r2SCAN shifted to the HSE06 gap predicts that BaSrGa₄O₈ in Imm2 has an onset of direct absorption at 1 per μm of 4.98 eV, a calculated onset above band gap of 0.04 eV, an onset of direct absorption at 10 per μm of 5.51 eV, a direct absorption at 589 nm of 0.00 per μm and an efficiency of an ideal solar cell 0.5 μm thick by direct absorption of 0.0 %.

r2SCAN shifted to the HSE06 gap predicts that Na4Si2S5 in P-1 has an onset of direct absorption at 1 per μm of 4.33 eV, a calculated onset above band gap of 0.13 eV, an onset of direct absorption at 10 per μm of 4.64 eV, a direct absorption at 589 nm of 0.00 per μm and an efficiency of an ideal solar cell 0.5 μm thick by direct absorption of 0.0 %.

r2SCAN+rVV10 shifted to the HSE06 gap predicts that BiC₃N₃H₆S₆ in P-1 has an onset of direct absorption at 1 per μm of 3.39 eV, a calculated onset above band gap of 0.09 eV, an onset of direct absorption at 10 per μm of 3.56 eV, a direct absorption at 589 nm of 0.00 per μm and an efficiency of an ideal solar cell 0.5 μm thick by direct absorption of 1.8 %.

r2SCAN+rVV10 shifted to the HSE06 gap predicts that TlMgAlCl₆ in P312 has an onset of direct absorption at 1 per μm of 5.45 eV, a calculated onset above band gap of 0.05 eV, an onset of direct absorption at 10 per μm of 5.78 eV, a direct absorption at 589 nm of 0.00 per μm and an efficiency of an ideal solar cell 0.5 μm thick by direct absorption of 0.0 %.

r2SCAN shifted to the HSE06 gap gives Mg₂ScTaO₆ in R3 an onset of direct absorption at 1 per μm of 6.25 eV, a calculated onset above band gap of 0.14 eV, an onset of direct absorption at 10 per μm of 6.33 eV, a direct absorption at 589 nm of 0.00 per μm and an efficiency of an ideal solar cell 0.5 μm thick by direct absorption of 0.0 %.

r2SCAN shifted to the HSE06 gap gives CuMg2V2O8 in P21/c an onset of direct absorption at 1 per μm of 3.83 eV, a calculated onset above band gap of 0.24 eV, an onset of direct absorption at 10 per μm of 5.05 eV, a direct absorption at 589 nm of 0.00 per μm and an efficiency of an ideal solar cell 0.5 μm thick by direct absorption of 0.2 %.

r2SCAN shifted to the HSE06 gap gives silver fluoroborate in Pnma an onset of direct absorption at 1 per μm of 6.44 eV, a calculated onset above band gap of 1.09 eV, an onset of direct absorption at 10 per μm of 9.02 eV, a direct absorption at 589 nm of 0.00 per μm and an efficiency of an ideal solar cell 0.5 μm thick by direct absorption of 0.0 %.

r2SCAN+U shifted to the HSE06 gap gives V₄O₅F₇ in P1 an onset of direct absorption at 1 per μm of 2.91 eV, a calculated onset above band gap of 0.06 eV, an onset of direct absorption at 10 per μm of 3.05 eV, a direct absorption at 589 nm of 0.00 per μm and an efficiency of an ideal solar cell 0.5 μm thick by direct absorption of 5.7 %.

r2SCAN shifted to the HSE06 gap gives Sr2TiO3F2 in P4/nmm an onset of direct absorption at 1 per μm of 4.71 eV, a calculated onset above band gap of 0.75 eV, an onset of direct absorption at 10 per μm of 4.76 eV, a direct absorption at 589 nm of 0.00 per μm and an efficiency of an ideal solar cell 0.5 μm thick by direct absorption of 0.0 %.

r2SCAN shifted to the HSE06 gap gives Y₂AgAuO₄ in P-6m2 an onset of direct absorption at 1 per μm of 3.68 eV, a calculated onset above band gap of 0.24 eV, an onset of direct absorption at 10 per μm of 3.99 eV, a direct absorption at 589 nm of 0.00 per μm and an efficiency of an ideal solar cell 0.5 μm thick by direct absorption of 0.6 %.

r2SCAN+rVV10 shifted to the HSE06 gap gives Cs₂ZrBr₅Cl in I4mm an onset of direct absorption at 1 per μm of 3.98 eV, a calculated onset above band gap of 0.15 eV, an onset of direct absorption at 10 per μm of 4.21 eV, a direct absorption at 589 nm of 0.00 per μm and an efficiency of an ideal solar cell 0.5 μm thick by direct absorption of 0.0 %.

r2SCAN+rVV10 shifted to the HSE06 gap gives KSrRhCl₆ in P-31c an onset of direct absorption at 1 per μm of 3.71 eV, a calculated onset above band gap of 0.04 eV, an onset of direct absorption at 10 per μm of 3.87 eV, a direct absorption at 589 nm of 0.00 per μm and an efficiency of an ideal solar cell 0.5 μm thick by direct absorption of 0.5 %.

r2SCAN shifted to the HSE06 gap predicts that orthorhombic silver tantalate has an onset of direct absorption at 1 per μm of 3.35 eV, a calculated onset above band gap of 0.08 eV, an onset of direct absorption at 10 per μm of 3.69 eV, a direct absorption at 589 nm of 0.00 per μm and an efficiency of an ideal solar cell 0.5 μm thick by direct absorption of 2.0 %.

r2SCAN+rVV10 shifted to the HSE06 gap gives C₉H₆BrClS in P2₁/c an onset of direct absorption at 1 per μm of 3.98 eV, a calculated onset above band gap of 0.03 eV, an onset of direct absorption at 10 per μm of 4.10 eV, a direct absorption at 589 nm of 0.00 per μm and an efficiency of an ideal solar cell 0.5 μm thick by direct absorption of 0.0 %.

r2SCAN+U shifted to the HSE06 gap gives NaMnScF₆ in P4₂nm an onset of direct absorption at 1 per μm of 6.03 eV, a calculated onset above band gap of 0.15 eV, an onset of direct absorption at 10 per μm of 7.43 eV, a direct absorption at 589 nm of 0.00 per μm and an efficiency of an ideal solar cell 0.5 μm thick by direct absorption of 0.0 %.

r2SCAN+rVV10 shifted to the HSE06 gap predicts that CsCuZn₂Cl₆ in C2/c has an onset of direct absorption at 1 per μm of 4.47 eV, a calculated onset above band gap of 0.37 eV, an onset of direct absorption at 10 per μm of 5.97 eV, a direct absorption at 589 nm of 0.00 per μm and an efficiency of an ideal solar cell 0.5 μm thick by direct absorption of 0.0 %.

r2SCAN shifted to the HSE06 gap gives PaO₂F in P3m1 an onset of direct absorption at 1 per μm of 5.12 eV, a calculated onset above band gap of 0.37 eV, an onset of direct absorption at 10 per μm of 5.21 eV, a direct absorption at 589 nm of 0.00 per μm and an efficiency of an ideal solar cell 0.5 μm thick by direct absorption of 0.0 %.

r2SCAN+rVV10 shifted to the HSE06 gap predicts that C₇H₇Br in P2₁ has an onset of direct absorption at 1 per μm of 4.62 eV, a calculated onset above band gap of 0.30 eV, an onset of direct absorption at 10 per μm of 4.63 eV, a direct absorption at 589 nm of 0.00 per μm and an efficiency of an ideal solar cell 0.5 μm thick by direct absorption of 0.0 %.

r2SCAN shifted to the HSE06 gap gives Na₂CaZrO₄ in P2/m an onset of direct absorption at 1 per μm of 5.89 eV, a calculated onset above band gap of 0.79 eV, an onset of direct absorption at 10 per μm of 6.20 eV, a direct absorption at 589 nm of 0.00 per μm and an efficiency of an ideal solar cell 0.5 μm thick by direct absorption of 0.0 %.

r2SCAN+U shifted to the HSE06 gap predicts that Li₂CoF₅ in C2/c has an onset of direct absorption at 1 per μm of 4.30 eV, a calculated onset above band gap of 0.08 eV, an onset of direct absorption at 10 per μm of 5.02 eV, a direct absorption at 589 nm of 0.00 per μm and an efficiency of an ideal solar cell 0.5 μm thick by direct absorption of 0.0 %.

r2SCAN+U shifted to the HSE06 gap predicts that Ca₄Mg₃FeSi₈O₂₄ in P1 has an onset of direct absorption at 1 per μm of 6.37 eV, a calculated onset above band gap of 2.44 eV, an onset of direct absorption at 10 per μm of 7.28 eV, a direct absorption at 589 nm of 0.00 per μm and an efficiency of an ideal solar cell 0.5 μm thick by direct absorption of 0.0 %.

r2SCAN+U+rVV10 shifted to the HSE06 gap gives K₂MnVBr₆ in P2₁/c an onset of direct absorption at 1 per μm of 3.75 eV, a calculated onset above band gap of 0.32 eV, an onset of direct absorption at 10 per μm of 5.09 eV, a direct absorption at 589 nm of 0.00 per μm and an efficiency of an ideal solar cell 0.5 μm thick by direct absorption of 0.4 %.

r2SCAN+rVV10 shifted to the HSE06 gap predicts that K₂SrMgCl₆ in P2₁/c has an onset of direct absorption at 1 per μm of 6.90 eV, a calculated onset above band gap of 0.05 eV, an onset of direct absorption at 10 per μm of 7.57 eV, a direct absorption at 589 nm of 0.00 per μm and an efficiency of an ideal solar cell 0.5 μm thick by direct absorption of 0.0 %.

r2SCAN shifted to the HSE06 gap predicts that CaGdAl3O7 in P21 has an onset of direct absorption at 1 per μm of 6.19 eV, a calculated onset above band gap of 0.33 eV, an onset of direct absorption at 10 per μm of 6.75 eV, a direct absorption at 589 nm of 0.00 per μm and an efficiency of an ideal solar cell 0.5 μm thick by direct absorption of 0.0 %.